Computed values

Q: What does DFT-PBEsol give for a neutral B interstitial in CrPt2 [Fmmm] (36-atom cell, Cr-rich) (remark: doubtful: it relaxed to a cell whose proportions differ from the given one's by over 8%)?
A: The formation energy E_f is 0.89 eV.